- bare W(110), reaction MoF6 → MoF5* + F* at a full inhibitor layer of bis(dimethylamino)dimethylsilane (bound by SiMe2(NMe2)2 → SiC4H12N* + C2H6N*; 1.3 per nm²), less one molecule per cell,, 1.48 nm² cell: r2SCAN+rVV10 (remark: not checked against measurements; from a constrained structure, not a true saddle) apparent activation energy relative to the separated reactants -4.45 eV, inhibitor-induced shift in transition-state energy (inhibited minus uninhibited surface, each at its best site) -1.21 eV